Simulation summary

[vdW-DF2] (110)-oriented Rb2TaF2Br4 surface (C2/m), 5.9 Å film: DOS within ~0.2 eV of E_F = 0.568 states/eV per atom
[r²SCAN] FeSi-type ruthenium monosilicide, Se replacing Ru (Se_Ru), 1 in 16: energy of substitution = 4.36 eV
[HSE] SnGe10Si (P3m1), neutral antisite Ge on the Sn sublattice (Ge_Sn), 48-atom cell: computed widest gap in the density of states around E_F = 0.267 eV, computed gap between the highest occupied and lowest unoccupied levels = 0.267 eV
[r²SCAN] (110)-oriented Zr3Au2In surface (P4/mmm), 8.7 Å film: DOS within ~0.2 eV of E_F = 1.006 states/eV per atom